Task: estimate the DD-PBE0 on HSE06 geometries result for Ga_{Al}-Hf_{Al} in 2H-aluminum nitride (charge 0, spin 1/2, about C1 symmetry, nucleus: Al with 4 N at 1.90 to 1.92 Å, 2.97 Å from the atom with the most spin) (remark: the isotropic part lacks core polarization).
Answer: ²⁷Al Fermi contact coupling A_iso 9.69 MHz and ²⁷Al dipolar hyperfine coupling b (A∥ = a_iso + 2b) 8.21 MHz

Q: What does r2SCAN on HSE06 geometries give for C_{O}-C_{O} in α-aluminum oxide [R-3c] (charge 0, spin 1, about C1 symmetry, nucleus: Al with 5 O at 1.86 to 2.01 Å and 1 C at 1.98 Å, 1.98 Å from the atom with the most spin, mean of 2 alike) (remark: the isotropic part lacks core polarization)?
A: The ²⁷Al Fermi contact coupling A_iso is 75.1 MHz and the ²⁷Al dipolar hyperfine coupling b (A∥ = a_iso + 2b) is 5.82 MHz.

Task: estimate the PBEsol on HSE06 geometries result for Al_{Hf}-W_{Hf} in monoclinic hafnia (charge -2, spin 3/2, about C1 symmetry, nucleus: Al with 6 O at 1.86 to 2.18 Å, part of the defect, 3.79 Å from the atom with the most spin) (remark: the isotropic part lacks core polarization).
Answer: ²⁷Al Fermi contact coupling A_iso 8.72 MHz and ²⁷Al dipolar hyperfine coupling b (A∥ = a_iso + 2b) 0.50 MHz